Computed values

compound; symmetry; functional; heat of formation [eV per atom]
La₃SnSb₂; Immm, No. 71; DFT-r2SCAN; -1.24